First-principles data

Within GGA-PBEsol, ScCuOTe (space group P4/nmm) is found to have a formation energy of -1.7 eV per atom.
Within mBEEF, Ni<sub>4</sub>Pt<sub>2</sub>PdCoGe<sub>2</sub>Si<sub>2</sub> (space group I4mm) is found to have a formation energy of -0.5 eV per atom.
Within r²SCAN+D3(BJ), Pt<sub>3</sub>TiS<sub>6</sub>Se<sub>2</sub> (space group P3m1) is found to have a formation energy of -0.7 eV per atom.
In<sub>2</sub>PdY<sub>3</sub> (space group P-3m1) was studied in r²SCAN, where its formation energy equals -0.7 eV per atom.
RhBiF<sub>6</sub> (space group R-3) was studied in GGA-PBEsol, where its formation energy equals -1.9 eV per atom.
Sn<sub>2</sub>GeSe<sub>2</sub>S (space group Cm) was studied in GGA-PBEsol, where its formation energy equals -0.4 eV per atom.
SiRu<sub>2</sub>O<sub>6</sub> (space group P-31m) was studied in DFT-LDA (remark: doubtful), where its formation energy equals -1.9 eV per atom.
Be<sub>4</sub>Li<sub>2</sub>NaKP<sub>4</sub> (space group C2/m) was studied in r²SCAN+rVV10, where its formation energy equals -0.6 eV per atom.
Within DFT-LDA, CoMo<sub>3</sub> (space group Pm-3n) (remark: doubtful) is found to have a formation energy of 0.0 eV per atom.
IrLiSe2 (space group No. 166) was studied in HSE, where its formation energy equals -0.7 eV per atom.
Within GGA-PBEsol, InZr<sub>2</sub>N (space group R3m) is found to have a formation energy of -1.2 eV per atom.
Sn<sub>2</sub>VSe<sub>6</sub> (space group R-3) was studied in DFT-LDA (remark: not the ground state; doubtful), where its formation energy equals -0.4 eV per atom.
Within MS1, Rh<sub>4</sub>VMg<sub>3</sub> (space group P4/mmm) is found to have a formation energy of -0.6 eV per atom.
Within SevenNet-l3i5 (machine-learned potential), HfPb2GeO8 (space group Cmm2) is found to have a formation energy of -1.6 eV per atom.
AlGa<sub>3</sub>N<sub>3</sub>As (space group P3m1) was studied in r²SCAN, where its formation energy equals -0.5 eV per atom.
Within vdW-DF-cx, La2PdGa (space group Amm2) (remark: doubtful: it includes the strain energy of another functional's geometry) is found to have a formation energy of -0.7 eV per atom.
Within r²SCAN+rVV10, Cu<sub>3</sub>Co<sub>2</sub>Ti<sub>3</sub> (space group P-62m) is found to have a formation energy of -0.2 eV per atom.
AcRbTe<sub>2</sub> (space group P6<sub>3</sub>/mmc) was studied in r²SCAN, where its formation energy equals -1.8 eV per atom.
ordered Sr<sub>0.5</sub>Ca<sub>1.5</sub>Cu (space group P4mm) was studied in OFR2, where its formation energy equals 0.0 eV per atom.
Within r²SCAN, Ru3Ir (space group Pmm2) is found to have a formation energy of 0.0 eV per atom.
Within DFT-LDA, ordered InP<sub>0.4</sub>Sb<sub>0.6</sub> (space group I-4m2) is found to have a formation energy of -0.1 eV per atom.
MgCa<sub>3</sub>O<sub>4</sub> (space group Pmmm) was studied in mBEEF, where its formation energy equals -3.0 eV per atom.
Within WC, Au<sub>2</sub>Rb<sub>6</sub>IBr<sub>3</sub> (space group C2) (remark: doubtful: it includes the strain energy of another functional's geometry) is found to have a formation energy of -1.2 eV per atom.
Within TM, Ba2IrPtO6 (space group Fm-3m) (remark: not the ground state; doubtful: it includes the strain energy of another functional's geometry) is found to have a formation energy of -1.5 eV per atom.
Within vdW-DF-C09, IrBaGe<sub>3</sub> (space group I4mm) is found to have a formation energy of -0.6 eV per atom.
In<sub>3</sub>Sc<sub>2</sub>YS<sub>6</sub> (space group C2/m) was studied in DFT-LDA (remark: doubtful: it includes the strain energy of another functional's geometry), where its formation energy equals -1.4 eV per atom.
PbCl<sub>3</sub> (space group Fm-3m) was studied in HSE, where its formation energy equals -0.8 eV per atom.
Within r²SCAN+rVV10+SOC, Pt<sub>3</sub>Se<sub>4</sub>TeS (space group Cm) is found to have a formation energy of -0.4 eV per atom.
InKSe (space group Cmcm) was studied in PET-MAD-S 1.6 (machine-learned potential), where its formation energy equals -1.0 eV per atom.
copper(I) aluminate (space group R-3m) was studied in GAM, where its formation energy equals -1.4 eV per atom.
Within OFR2, Sr2AgIn3 (space group Cm) (remark: doubtful: it includes the strain energy of another functional's geometry) is found to have a formation energy of -0.5 eV per atom.
Sc2ZnSi2 (space group P4/mbm) was studied in HSE (remark: doubtful: it includes the strain energy of another functional's geometry), where its formation energy equals -0.7 eV per atom.